Calculated properties

## amorphous HfO2 with 6.7 OH/nm², reaction HfCl4 → HfCl3* + Cl* at a full inhibitor layer of iodoethane (bound by EtI → C2H5* + I*; 1.7 per nm²), 1.19 nm² surface unit cell, gas-phase pressure of 10 Pa
transition-state theory on ωB97M-V//r2SCAN+rVV10 results
remark: not checked against measurements; one patch of a glass that a learned potential made; with estimated vibrations
log10 of the surface reaction rate constant relative to the adsorbed state, k in s⁻¹, T = 250 °C: 1.5

## hexagonal MgNi6Si6 [P6/mmm], relaxed using the r2SCAN functional
r2SCAN + Boltzmann transport with a constant mean free path results
remark: this method missed its lab check; a component's sign depends on the scattering that is assumed; so anisotropic that a polycrystal's value can lie far from the mean
weak-field ordinary Hall coefficient at 295 K with the magnetic field along the a axis: -1.59 ×10⁻¹⁰ m³/C
low-field ordinary Hall coefficient RH at 295 K for B ∥ c: -4.32 ×10⁻¹⁰ m³/C
orientation-averaged normal Hall coefficient at 295 K (low field, negative for n-type conduction): -2.50 ×10⁻¹⁰ m³/C

## diamond cubic Si [Fd-3m], B on Si's site next to Ga on Si's site, in its lowest form at each charge
HSE06 results
remark: the pair may not be bound
CTL (-1/-2) referenced to the valence band edge, cell volume changed hydrostatically by -1.5%: 0.415 eV
CTL (-1/-2) referenced to the valence band edge, cell volume changed hydrostatically by +1.5%: 0.443 eV
ε(-1/-2) − E_VBM at -2% (001) biaxial strain, lowest-energy orientation: 0.351 eV
ε(-1/-2) − E_VBM at +2% (001) biaxial strain, lowest-energy orientation: 0.312 eV
(-1/-2) charge transition level above the VBM at -1% strain under uniaxial stress along [110], most favorable defect orientation: 0.373 eV
(-1/-2) charge transition level above the VBM at +1% strain under uniaxial stress along [110], most favorable defect orientation: 0.409 eV

## tetragonal (P42/nmc) Hf0.5Zr0.5O2 with Ga on 6.25% of the cation sites and compensating vacancies on 1.56% of the O sites, clamped to the polar phase's (111) plane at +3% biaxial strain, in its own lowest orientation, one quasi-random Hf15Zr15Ga2O63 cell
r2SCAN+rVV10 results
remark: not checked against measurements; the tetragonal cell is distorted, and is tetragonal only on average
direction-averaged optical permittivity: 4.78

## cyclo[C(CH2CH3)(O)CCCHCH] adsorbed on Ru(10-15)
r2SCAN+rVV10//rev-vdW-DF2 results
remark: the same calculation in rev-vdW-DF2 missed its lab check
formation energy w.r.t. CH4(g) + H2O(g) + H2(g): 6.58 eV

## Si2H6* dissociation to 2 SiH3* on the Mo(110) surface covered with 2.9 (CH3)3CN per nm², supercell area of 1.75 nm²
harmonic transition-state theory on r2SCAN+rVV10//rev-vdW-DF2 results
remark: the same calculation in rev-vdW-DF2 missed its lab check on clean surfaces' barriers; the path may rise further; any barrier to entering the layer is left out; only an estimate, as no saddle converged
decadic logarithm of the reactive sticking coefficient at 300 °C in the absence of blocking by the layer: -3.8

## cubic zirconium mononitride [Fm-3m], Ge on Zr's site at the coherent twin boundary through the cations on (111)
RPBE on r2SCAN geometries results
remark: not checked against measurements; the reference site may not be converged
E_seg at the site nearest the fault plane, negative for binding: 0.075 eV
minimum segregation energy among sites near the fault, negative if attractive: -0.073 eV

## Sc-for-Hf substitution at the (100)-plane 180° ferroelectric domain wall in o-phase (Pca2_1) Hf0.5Zr0.5O2, with the tetragonal pattern reversed and the polar layers in register, cations ordered in planes that alternate along c, charge -1, defect at (0, 0, 0) of the non-polar parent's cell, one defect per 51 Å² of wall, wall moving with oxygen crossing the cation plane
r2SCAN+rVV10 results
remark: not checked against measurements; uncorrected for its images' field, which can attract the wall
easier-direction activation barrier for a domain-wall step across the defect: 0.024 eV
ΔE‡ of the domain-wall step through the defect, harder direction: 0.156 eV
highest overall energy barrier for domain-wall motion past the defect in the easier direction: 0.168 eV
largest overall uphill energy for the domain wall to get past the defect, harder of the two directions: 0.207 eV

## gas-phase reaction SiMe3(OMe) + NH3 → SiMe3(NH2) + MeOH
PBE0-D3(BJ) results
transition-state imaginary wavenumber (magnitude): 654 cm^-1
r‡(N···H), breaking: 1.163 Å
r‡(Si···O), breaking: 2.147 Å
internuclear distance of the partially formed O-H bond in the activated complex: 1.314 Å
internuclear distance of the partially formed Si-N bond in the activated complex: 1.893 Å

## single Ni atom adsorbed on suspended single-layer black phosphorus
r2SCAN+rVV10 results
remark: not checked against measurements
E_f(q = 0), μ_Ni = μ(fcc Ni): 0.89 eV

## amorphous In-Ga-Zn oxide (In:Ga:Zn = 4:1:1), In atom (bonded to 6 O at 2.06 to 2.34 Å), defect-free, quenched sample 3
LAK on r2SCAN geometries results
remark: such values missed their lab check, which had only other elements; a learned potential made the glass
¹¹⁵In quadrupolar coupling constant C_Q: 269 MHz

## isolated Mo⁰–Lu⁰ atom pair, lowest-energy state found, μ > 0 for Lu(δ+) polarity
scalar-relativistic r2SCAN results
dipole moment with the atoms 0.35 Å apart: 2.04 D
dipole moment with the atoms 0.4 Å apart: 0.52 D
dipole moment with the atoms 0.45 Å apart: -1.55 D
dipole moment with the atoms 0.5 Å apart: -0.23 D
dipole moment with the atoms 0.6 Å apart: 0.37 D
dipole moment with the atoms 0.7 Å apart: 0.34 D